We ran HSE06@PBE on the (11-20) surface of Li4NCl (R-3m, #166) (7.2 Å thick film) and found that its ionization potential is 4.30 eV.